First-principles data

1. pyrite-type GeN2 [No. 205], Cl-on-N substitution, 12.5% Cl doping: HSE06 a 4.869 Å, average distance from the impurity site to its closest neighbour 2.220 Å, change in cell volume per atom 14.33 %
2. Ge1 N8 Si4 Sn1 [No. 6], Al-on-Si substitution (site 3 of 4), 1 out of 8: PBEsol a 7.926 Å, unit-cell edge length b 3.033 Å, c 7.971 Å, ⟨d⟩ from the doped site to its 4 NNs 1.831 Å, change in cell volume per atom 1.868 %
3. Co4NiCu [P3m1], Fe substituting for Co (site 4 of 8), 12.5% Fe: r2SCAN a 2.477 Å, c 24.57 Å, ⟨d⟩ from the doped site to its 12 NNs 2.527 Å, change in cell volume per atom 1.008 %
4. Y2PtGa2, (010) film, about 8 Å thick (on the ordered crystal's own axes): PBEsol a 10.38 Å, unit-cell edge length b 10.53 Å, average nearest-neighbor distance 2.675 Å, geometric thickness (center to center of the outermost atoms) 6.812 Å
5. Al12 Cr1 [No. 204]: r2SCAN a 7.454 Å, density 3.013 g cm⁻³, average nearest-neighbor distance 2.652 Å, minimum atomic pair distance r_min 2.652 Å
6. I6 Na2 Tc1 [No. 148], S-on-I substitution, 1 out of 24: r²SCAN+rVV10 a 7.521 Å, c 18.64 Å, ⟨d⟩ from the doped site to its 3 NNs 2.778 Å, change in cell volume per atom -0.992 %
7. O7 W1 Y3 [No. 20], Se-on-O substitution (site 2 of 5), 1 out of 28: r2SCAN a 7.340 Å, unit-cell edge length b 10.59 Å, c 7.553 Å, ⟨d⟩ from the doped site to its 2 NNs 2.459 Å, change in cell volume per atom 0.743 %
8. In5GaP2Sb4 [Pmm2], Sn substituting for In (site 4 of 5), 1 in 10: r2SCAN a 4.459 Å, unit-cell edge length b 4.448 Å, c 18.83 Å, ⟨d⟩ from the doped site to its 4 NNs 2.835 Å, change in cell volume per atom 1.075 %
9. C7 Ta6 V1 [No. 166], Nb-on-Ta substitution (site 3 of 3), 16.7% Nb doping: r2SCAN a 3.136 Å, c 53.45 Å, ⟨d⟩ from the doped site to its 6 NNs 2.231 Å, change in cell volume per atom 0.146 %
10. Ca1 Ga2 Mg5 [No. 71], Cd-on-Ga substitution, 1 out of 6: r2SCAN (remark: doubtful: the k-mesh, or the interpolation on it, may be too coarse) a 3.911 Å, unit-cell edge length b 8.627 Å, c 10.87 Å
11. O2 Si1 [No. 9], Ag-on-Si substitution (site 2 of 2), 1 out of 12: HSE06 a 5.085 Å, unit-cell edge length b 8.793 Å, c 8.444 Å, ⟨d⟩ from the doped site to its 4 NNs 2.020 Å, change in cell volume per atom 1.479 %
12. Nb2 S6 Se4 Sn3 [No. 1], vanadium-on-Sn substitution (next to 4 S and 2 Se), 1 out of 6: r²SCAN+D3(BJ) a 3.619 Å, unit-cell edge length b 5.969 Å, c 16.20 Å, ⟨d⟩ from the doped site to its 6 NNs 2.502 Å, change in cell volume per atom -2.759 %